DFT results

According to r²SCAN, BaGaAl (space group Cm) has a volume of 28 Å³/atom.
According to r²SCAN, AcCs3O8P2 (space group P21/m, #11) has a calculated band gap of 5.8 eV.
According to r2SCAN+rVV10, C9H17NO4 (space group P21, #4) has a gap slope with pressure of 130 meV/GPa, a calculated gap slope with log volume of -1.78 eV, a calculated least direct gap slope with log volume of -1.78 eV and a hydrostatic bulk modulus of 13.6 GPa.
At the r²SCAN level, Nb6RhTa (space group Amm2, #38) shows a states at the Fermi level per eV per atom of its element (Ta 5d) of 0.56, a states at the Fermi level per eV per atom of its element (Nb 4d) of 0.62 and a states at the Fermi level per eV per atom of its element (Rh 4d) of 0.27.
At the r²SCAN level, YZn4 (space group Cmcm, #63) shows a reflectance (450 nm) of 44 %, a reflectance (550 nm) of 43 %, a reflectance (633 nm) of 68 % and a reflectance (650 nm) of 71 %.
At the r²SCAN level, GeHf2Ni6 (space group P-3m1, #164) shows a reflectance (450 nm) of 55 %, a reflectance (550 nm) of 60 %, a reflectance (633 nm) of 61 % and a reflectance (650 nm) of 62 %.
At the r²SCAN level, FeTa2W (space group P4/mmm, #123) shows a net magnetic moment of 0.3 μB/atom.
According to r²SCAN, AuZn2Zr (space group F-43m, #216) has a states at the Fermi level of 0.32 per eV per atom.